With r2SCAN meta-GGA, we obtain for an In atom (bonded to 6 O; 3.97 Å from the defect) at interstitial H (charge +1; as a hydroxyl; nearest metals Ga at 2.4 Å, Zn at 2.8 Å, In at 2.8 Å, In at 3.4 Å and In at 3.5 Å) in a-In–Ga–Zn–O with cation ratio In:Ga:Zn = 2:3:1 (remark: not checked against measurements; a learned potential made the glass; without the cell's charged background, about 0.2 eV higher per unit of positive charge; with the core hole its sign may differ) an In 1s binding energy shift in the initial-state approximation, relative to the In mean in the pristine film of 0.08 eV and an initial-state In 1s core-level binding energy shift relative to the same atom in the defect-free structure of 0.17 eV.
With HSE06 ΔSCF on r2SCAN+rVV10 geometries, we obtain for a Hf atom (bonded to 4 N) of gaseous tetrakis(diethylamido)hafnium (Hf(NEt2)4) (isolated molecule) (remark: its lab check passed, but lacked some of these elements; less sure for a transition metal in a compound) a Hf 4f7/2 core-level shift with respect to Hf bound to 4 Cl atoms in gaseous HfCl4 of -4.22 eV.
With PBEsol on HSE06 geometries, we obtain for Ti on Hf's site in HfZrO4 (Pc) (polar orthorhombic phase, Hf and Zr in alternate (001) planes, charge -2, spin 1, about C1 symmetry) an integrated spin density summed over all Hf sites of 0.07 electrons, an integrated spin density summed over all O sites of 0.31 electrons, an integrated spin density summed over all Ti sites of 1.39 electrons and an integrated spin density summed over all Zr sites of 0.23 electrons.
Calculations on molybdenum at the (10-13)[1-210] symmetric tilt grain boundary in hcp ruthenium (substituting for Ru 3.6 Å from the boundary plane, one solute atom per 0.67 nm²) with r2SCAN meta-GGA (remark: this method missed its lab check) yield a segregation energy relative to a substitutional site in bulk Ru (negative = favorable segregation) of -0.04 eV.
With CCSD(T)//ωB97X-D3(BJ), we obtain for the gas-phase dissociative electron attachment e⁻ + SiH2Me2 → SiHMe2 + H⁻ (remark: not checked against measurements) a thermodynamic threshold energy at 0 K of 3.26 eV.
Calculations on monolayer SnS in the SnS-type structure (at +2% strain along the zigzag axis with the other axis held, relaxed from a polar start) with DFT-LDA (remark: not checked against measurements; the polar form has no barrier to reversal; another form is lower than the polar one) yield an E_VBM − E_vac (top side) of -4.647 eV and a CB edge position vs. top vacuum level of -3.513 eV.
Calculations on the elementary step AlHBr2* + * → AlBr2* + H* on Mo(110) with harmonic transition-state theory on rev-vdW-DF2 (remark: this method missed its lab check on barriers) yield a base-10 logarithm of the forward reaction rate constant in s⁻¹ at 200 °C of 12.6, a base-10 logarithm of the forward reaction rate constant in s⁻¹ at 300 °C of 12.7, a base-10 logarithm of the forward reaction rate constant in s⁻¹ at 400 °C of 12.8, a log₁₀(k_−1/s⁻¹), reverse step, per site with θ = 1 for each reacting adsorbate, T = 300 °C of 11.8 and a log10 of the reactive sticking coefficient at 300 °C of 0.0.
With r2SCAN meta-GGA, we obtain for an O atom (bonded to 2 In and 2 Ga; 3.37 Å from the defect) at an O vacancy holding one H (charge -1; as H on metal; the missing O was bonded to 2 In and 1 Zn; nearest metals In at 2.0 Å, Zn at 2.3 Å, In at 2.5 Å, Ga at 2.8 Å and Ga at 3.4 Å) in a-In–Ga–Zn–O with cation ratio In:Ga:Zn = 3:2:1 (remark: not checked against measurements; a learned potential made the glass; it may ionize in a larger cell; metals trap two of the electrons, and in HSE06 such forms are almost never as stable as charge +1; without the cell's charged background, about 0.2 eV higher per unit of positive charge; with the core hole its sign may differ) an O 1s binding energy shift in the initial-state approximation, relative to the O mean in the pristine film of 0.30 eV and an initial-state O 1s core-level binding energy shift relative to the same atom in the defect-free structure of -0.04 eV.
With optB88-vdW//r2SCAN+rVV10, we obtain for MoCl5 adsorbed on a full inhibitor layer of C6H6 (bound by C6H6 → C6H5* + ½ H2; 2.7 per nm²), less one molecule per cell, on clean W(110) (1.48 nm² cell) (remark: not checked against measurements) an adsorption energy of the intact molecule, negative when bound of -5.34 eV.
With r2SCAN-D4//ωB97X-D3(BJ), we obtain for the process RuClBr2(g) + e⁻ → RuClBr(g) + Br⁺(g) + 2e⁻ (remark: not checked against measurements) a thermodynamic threshold energy at 0 K of 14.18 eV.
With optB88-vdW//rev-vdW-DF2, we obtain for the surface reaction Al(N(CH3)2)3(ads) + TiI4(ads) → Al(N(CH3)2)3I(ads) + TiI3(ads) on Al-terminated γ-TiAl(110) (remark: the same calculation in rev-vdW-DF2 missed its lab check; an adsorbed state has a lower form, perhaps behind a barrier; the program warned about an electronic state; close to its periodic image, so may depend on the cell's size; a lower minimum lies just before the saddle; the top lies below the separated reactants or products) an activation barrier with respect to the separately adsorbed reactants of -0.55 eV.
Calculations on oxygen vacancy in amorphous indium–gallium–zinc oxide (In:Ga:Zn atomic ratio 3:1:1) (mean over sites, Fermi level at the conduction band minimum, against ½O2) with HSE06 (relaxed in HSE06) (remark: a learned potential made the glass; not checked against measurements; some of its traps are shallow in r2SCAN, and may ionise in a larger cell) yield an energy of formation for charge state 0 of 3.29 eV.
With CCSD(T)//ωB97X-D3(BJ), we obtain for the process AsF2Cl(g) + e⁻ → AsFCl(g) + F⁺(g) + 2e⁻ (remark: not checked against measurements) a thermodynamic threshold energy at 0 K of 22.12 eV.
With rev-vdW-DF2//r2SCAN+rVV10, we obtain for the reaction Ru(dmbd)(CO)3 → Ru(CO)3* + dmbd* (Ru(dmbd)(CO)3 = tricarbonyl(2,3-dimethylbutadiene)ruthenium) at a full inhibitor layer of ethanol (bound by EtOH → C2H5O* + ½ H2; 4.7 per nm²), less one molecule per cell, on bare Cu(111) (1.48 nm² cell) (remark: not checked against measurements; the inhibitors move aside, over an unknown barrier) a reaction energy from the separated reactants to the adsorbed products of -0.57 eV.
Calculations on a F(i) center in magnesium aluminate spinel (Fd-3m) (with the pure elements as reservoirs) with r2SCAN with HSE06 band edges (remark: a lower state may be missing; not checked against measurements) yield a formation energy (EF = Eg/2) of 0.27 eV and an energetically most favorable charge state, Fermi level halfway between VBM and CBM of -1 e.
With HSE06 on r2SCAN+rVV10 geometries, we obtain for strontium-doped ZrO2, monoclinic P21/c polymorph, 6.25% cation-site substitution, 3.12% of O sites vacant as compensation (stress-free, one quasi-random Zr30Sr2O62 cell) (remark: not checked against measurements) a theoretical VBM–CBM gap (counting any defect levels) of 4.9 eV.
Calculations on the reaction [C4H9O3P]H* + Hf(NMe2)4 → [C4H9O3P]Hf(NMe2)3* + HNMe2 (Hf(NMe2)4 = tetrakis(dimethylamido)hafnium) at a full inhibitor layer of butylphosphonic acid (bound by BuPO3H2 → PC4H10O3* + ½ H2; 5.6 per nm²), less one molecule per cell, on TiN(100) (clean surface) (1.78 nm² cell) with optB88-vdW//r2SCAN+rVV10 (remark: not checked against measurements; an unconfirmed saddle) yield an energy of the transition state with respect to the separated reactants of 0.91 eV and an energy barrier with respect to the adsorbed state of 1.72 eV.
Calculations on an O atom (bonded to 3 In and 1 Ga; 3.97 Å from the defect) at interstitial H (charge -1; as a hydroxyl; nearest metals In at 2.4 Å, In at 2.5 Å, In at 2.6 Å, Ga at 2.8 Å and In at 3.1 Å) in amorphous ternary oxide containing indium and gallium in a mole ratio of 2 to 1 with LAK on r2SCAN geometries (remark: such values missed their lab check; a learned potential made the glass; the structure isn't a minimum in HSE06; it may ionize in a larger cell; metals trap two of the electrons, and in HSE06 such forms are almost never as stable as charge +1) yield a ¹⁷O quadrupole coupling constant (C_Q) of -1.85 MHz.
With r2SCAN+rVV10//rev-vdW-DF2, we obtain for the reaction Rh(CH2CHCH2)3(g) + 6 chd(g) → Rh(s) + 6 C6H6(g) + 3 CH3CHCH2(g) + 9/2 H2(g) (chd: 1,3-cyclohexadiene) (remark: this method missed its lab check, putting depositions too far uphill) an electronic reaction energy ΔEr of -2.76 eV, a free energy change of the reaction at 200 °C, 1 bar of each gas of -7.82 eV, a free energy change of the reaction at 300 °C, 1 bar of each gas of -8.67 eV and a free energy change of the reaction at 400 °C, 1 bar of each gas of -9.53 eV.
Calculations on one F atom captured by the Al monovacancy in cubic rhodium aluminide (RhAl) (Pm-3m) (F next to 8 Rh and 6 Al) with r2SCAN meta-GGA yield a nearest F–Rh separation of 2.64 Å, a nearest F–Al separation of 2.93 Å and a distance from F to the nearest ideal Al lattice site (vacant) of 0.00 Å.
Calculations on wurtzite GaN co-doped with Mg (25% of cation sites) and Zr (25% of cation sites) (stress-free, one quasi-random Ga24Mg12Zr12N48 cell, uniform polarization reversal through the layered hexagonal structure) with r2SCAN+rVV10 (remark: this method missed its lab check; real films switch at far lower fields) yield an intrinsic switching field from the maximum slope of the energy path, forward of 12.1 MV/cm and an intrinsic coercive field for backward switching, from the steepest slope of the energy path of 13.0 MV/cm.
Calculations on a Sn(Hf)-N(O) pair in monoclinic hafnia (P21/c) (charge +4, at a 3-fold site of O, C1 symmetry) with RPBE at r2SCAN's lattice yield a ⟨d(N–O)⟩ over 2 O neighbors of the defect N of 1.377 Å.
With HSE06 hybrid DFT, we obtain for fluorine substituting for oxygen in amorphous InGaZnO4 (at an O site originally bonded to Ga at 1.92 Å, Zn at 2.00 Å, Ga at 2.11 Å, In at 2.25 Å) (remark: a learned potential made the glass; not checked against measurements; one site in one model) a transition level ε(−/+) measured down from the CBM of -0.73 eV.
Calculations on a surface O atom (bonded to 2 Ta, and to Hf of the adsorbate; 1.9 Å below the adsorbate-free surface's top heavy atom) beside the adsorbed product of the step O-HfCl3* + H2O → O-HfCl2(OH)* + HCl (earlier: HfCl4 binds at O-H and loses Cl as HCl) on amorphous Ta2O5 with 4.7 OH per nm² (coverage 0.79 per nm²) with r2SCAN ΔSCF on r2SCAN+rVV10 geometries (remark: its lab check passed, but had no case like this; one small patch, and a learned potential made the glass; the surface is metastable, as it has a lower form; the product may have lower forms) yield an O 1s binding energy (referenced to the vacuum level of the adsorbate-free surface, calibrated to one measured line) of 535.31 eV, an O 1s BE shift from the substrate signal of 0.08 eV, an initial-state contribution to the O 1s core-level shift relative to the substrate peak of -0.13 eV and a core-hole screening contribution to the O 1s BE shift relative to the substrate signal of 0.21 eV.
With r2SCAN+rVV10 on rev-vdW-DF2 geometries, we obtain for an ordered monolayer of the carboxylic acid C9H18O2 (R-COOH → RCOO* + ½ H2, R = octyl) on clean Ta(110) (5.21 molecules per nm², 2 per cell) (remark: not checked against measurements) a work function of the bare surface of 5.02 eV.
With DFT (PBEsol), we obtain for a B1-MgO/B1-CaO (001) superlattice (1 and 1 cation planes in turn, stress-free, space group P4/mmm) (remark: not checked against measurements) a lowest zone-centre optical mode frequency (8-atom cell, LO–TO splitting neglected) of 116 cm^-1 and a highest Γ-point optical phonon frequency (8-atom cell, without LO-TO splitting) of 500 cm^-1.
Calculations on the aqueous equilibrium [Sb(OH)3] + H4SiO4 ⇌ [Sb(H3SiO4)(OH)2(H2O)] (ligand, in any protonation state: silicate) with r2SCAN-D4/SMD//B3LYP-D4 with no outer waters (remark: not checked against measurements, and ωB97M-V/SMD's mean absolute error on binding constants is 8.1 log units) yield a logarithmic equilibrium constant log K at 25 °C of -1.4.
With RPBE, we obtain for the Ti adatom on the Si/Ti-terminated C49-TiSi2(130) surface (ideal cut, lowest-energy termination) (remark: not checked against measurements; its lowest form is Ti on Si's site plus Si adatom; uses lower magnetic states in which it wasn't relaxed; this ideal face wouldn't be stable in equilibrium) an effective formation energy (stoichiometric bulk reference, 300 °C) of 1.48 eV.
With r2SCAN+rVV10//rev-vdW-DF2, we obtain for Ru(cyclo[CH2CHCHCHCHCH])(CO)3 adsorbed on Al-terminated RuAl(100) (remark: the same calculation in rev-vdW-DF2 missed its lab check; some starts fell apart, so it may be short-lived) a formation energy relative to Ru(s), CH4(g), H2O(g) and H2(g) of 12.27 eV.
Calculations on interstitial oxygen in an a-HfO2 stack contacted on both sides by TiN(001) electrodes (6.3 Å from the electrode's outer plane at interface 1, in the amorphous HfO2, 8.6×10¹³ per cm²) with LAK (remark: one site in one model; includes a wider rearrangement of the stack; a lone defect's would differ; only one void was searched; not checked against measurements) yield a formation energy at the metal gate Fermi level, chemical potential from O2 molecules of -3.91 eV.
With ωB97M-V/SMD//B3LYP-D4, we obtain for the breaking of the silicon-silicon bond in Si(OH)3-SiH3 (a molecular model of silicon) by HF under aqueous conditions (4 further explicit waters, etchant at 1 mol/L, associative path) (remark: this method missed its lab check; the change with temperature is unreliable) a Gibbs energy of activation at 80 °C taken as the largest increase from the reactants or any preceding minimum of 76.2 kJ mol⁻¹ and a log10 of the Eyring rate constant per bond (s⁻¹) at 80 °C and 1 M etchant of 1.6.
Calculations on the gas-phase ligand exchange BBr3 + BH3 → BHBr2 + BH2Br with PW6B95-D3(BJ)//ωB97X-D3(BJ) (remark: not checked against measurements) yield a ΔHTS (298 K, singlet, step 1 of 2, vs. separated reactants) of -15.1 kJ mol⁻¹.